First-principles data

| Formula | Space group | System | Method | Remark | Result |
|---|---|---|---|---|---|
| Cs4RbAuO2Te | P4/mmm | on the lattice of Cs4RbAuO2Se | SevenNet-0 (machine-learned potential) | - | Hill shear modulus 7.23 GPa; isotropic Young's modulus in the Voigt–Reuss–Hill (VRH) scheme 19.13 GPa; c11 32.17 GPa; c12 7.84 GPa; c13 11.55 GPa; c33 36.61 GPa |
| sodium bisulfide (NaHS) | Pmc2₁ | - | DFT-LDA | - | average electron effective mass 0.39 m_e |
| Sc3RuCoGa4 | P-6 | -0.8% biaxial strain in the (0001) plane | MS0 | - | density of states N(E) averaged over approximately EF ± 0.2 eV 0.533 states/eV per atom |
| Sc₃Ca₂S₆ | C2/m | - | r2SCAN+D3(BJ)-ATM | - | V/N 21 Å^3/atom |
| WSnPtS6 | P3m1 | - | r2SCAN+rVV10 | - | V/N 20 Å^3/atom |
| ZrKRbCl₆ | I4̄ | - | DFT-LDA | doubtful | orientationally averaged effective hole mass (harmonic average) 2.224 m_e |
| POF | P2₁ | +3.6% [001] uniaxial strain | GLLB-SC | doubtful: the cell may not be fully relaxed | average electron effective mass 1.76 m_e |
| CoV₅ | Cmmm | +0.75% (001) biaxial strain | DFT (PBEsol) | - | V/N 12 Å^3/atom |
| Al₃NiPt₂Zr₂Hf | Imm2 | - | SevenNet-l3i5 (machine-learned potential) | - | bulk elastic modulus 145 GPa |
| Lu2SiSe | R-3m | - | r2SCAN+D3(BJ)-ATM | - | ΔEf -1.4 eV/atom |
| Hf₇Ta | I4/mmm | with the lattice vectors of TaNb₇ | DFT (PBEsol) | - | density of states N(E) averaged over approximately EF ± 0.2 eV 1.265 states/eV per atom |
| Cu₆Ta₇ | R3̄m | - | rMGGAC | - | density of states N(E) averaged over approximately EF ± 0.4 eV 0.741 states/eV per atom |
| HgCrO₂ | R3̄m | - | PET-OMat-S (machine-learned potential) | - | c44 5.23 GPa; ν_VRH 0.388 |
| Mo₂WVSe₈ | Imm2 | - | PET-MAD-S 1.6 (machine-learned potential) | doubtful: it includes the strain energy of another functional's geometry | ΔEf -0.7 eV/atom |
| BiSnIn | Pnma | +1% (010) biaxial strain | OFR2 | - | density of states N(E) averaged over approximately EF ± 0.4 eV 0.554 states/eV per atom |
| PtRh₂Lu₃ | P4/mmm | - | DFT (PBEsol) | - | V/N 19 Å^3/atom |
| Au₂GeSe₃ | Cmc2₁ | -0.75% (100) biaxial strain | HSE06+D3(BJ) | - | calculated bandgap energy 1.5 eV |
| NbMoCo6 | P4/mmm | - | r2SCAN+rVV10 | - | V/N 12 Å^3/atom |
| GaAuSc | P6̄2m | - | SCAN | doubtful: it includes the strain energy of another functional's geometry | ΔEf -1.0 eV/atom |
| NiAs-type chromium monosulfide | P6₃/mmc | with the lattice vectors of TiS | DFT (r2SCAN) | - | density of states N(E) averaged over approximately EF ± 0.2 eV 0.559 states/eV per atom; Fermi velocity averaged over the Fermi surface 3.803 10⁵ m/s; spin polarization ratio near the Fermi energy 19.79 %; Hill shear modulus 53.59 GPa; isotropic Young's modulus in the Voigt–Reuss–Hill (VRH) scheme 90.21 GPa; c11 111.2 GPa |
| Ca2Lu3ScO8 | Cm | - | MACE-MPA-0 (machine-learned potential) | - | V/N 13 Å^3/atom |
| Ni3HgAl2 | P4/mmm | - | vdW-DF-C09 | doubtful: it includes the strain energy of another functional's geometry | ΔEf -0.4 eV/atom |
| W3MoO12 | I4mm | -1.2% uniaxial strain along [100] | DFT (r2SCAN) | doubtful | extinction coefficient κ (λ = 589 nm) 0.447 |
| ZnPbO₂ | P4mm | - | LAK | doubtful: it includes the strain energy of another functional's geometry | ΔEf -1.4 eV/atom |
| Pb3SSe2 | P-3m1 | -1.5% biaxial strain in the (0001) plane | DFT (r2SCAN) | - | unit-cell edge length a 4.256 angstrom; unit cell dimension c 10.74 angstrom; density 7.995 g/cm^3; mean nearest-neighbour distance 3.028 angstrom; minimum first-shell coordination distance d_min of S 2.990 angstrom; distance from S to its farthest first-shell neighbor 2.990 angstrom |
| Ag₂CaSe₄ | I4₁/a | P = 1 GPa | DFT (r2SCAN) | - | volume change -2.431 % |
| MgPb2Sn2Te5 | R3m | - | PET-OMAD-S (machine-learned potential) | - | ΔEf -0.4 eV/atom |
| SnMn₄C₂As | P6̄m2 | with the lattice vectors of Mn₄GeC₂As | PBEsol+DMFT | - | calculated bandgap energy 0.0 eV |
| Bi₂Sb₂Se₃Te₃ | R3m | R3m site ordering, fraction of unlike pairs = 20% | HSE06+D3(BJ) | - | calculated bandgap energy 0.5 eV |
| B₅Al₃N₄As₄ | R3m | - | PET-OMAD-S (machine-learned potential) | - | lowest Γ-point phonon frequency excluding acoustic modes (imaginary reported as negative) -95.27 cm-1 |
| KYbBr3 | Pm-3m | -0.75% biaxial strain in the (111) plane | DFT (PBEsol) | 4f levels left out | calculated bandgap energy 3.9 eV |
| MoWLu₂ | P4mm | - | MACE-MPA-0 (machine-learned potential) | - | bulk elastic modulus 96 GPa |